{"formula": "Cu(111) (clean surface)", "case": "reaction [C11H19O2]* + Hf(NMe2)4 → NMe2* + [C11H19O2]Hf(NMe2)3* (Hf(NMe2)4 = tetrakis(dimethylamido)hafnium) at a full inhibitor layer of 2,2,6,6-tetramethyl-3,5-heptanedione (enol) (bound by Hthd → C11H19O2* + ½ H2; 1.3 per nm²), A = 1.48 nm², P = 10 Pa", "xc": "transition-state theory on optB88-vdW//r2SCAN+rVV10", "remark": "not checked against measurements; a product has no bond to the surface, and might desorb; an unconfirmed saddle; with estimated vibrations", "log10(k_rev/s⁻¹) at 250 °C": 5.9}